{"formula": "intergranular diffusion of molybdenum along the Σ3(111)[1-10] symmetrical tilt boundary of bcc tungsten", "xc": "RPBE", "remark": "the same calculation in r2SCAN missed its lab check", "segregation energy referenced to the solute's lowest-energy site in bulk W (negative values favor segregation) [eV]": -0.11}